Computed values

KCu2VTe4 (Ama2) | r2SCAN+rVV10 | compression modulus: 25 GPa
CuTi2O5 (C2/c) | r2SCAN+U | compression modulus: 174 GPa
Ni3Pt3Rh4Ir2O18 (P3) | r2SCAN+U | compression modulus: 233 GPa
PbCoGeO4 (P63) | r2SCAN+U | compression modulus: 44 GPa
Ca3Sc4O8 (P4332) | r²SCAN | compression modulus: 139 GPa
Ba5ZrNb3O13 (I4mm) | r²SCAN | compression modulus: 152 GPa
HgGeSe3 (P2221) | r2SCAN+rVV10 | compression modulus: 31 GPa
Fe7Ni3 (C2/m) | r²SCAN | compression modulus: 186 GPa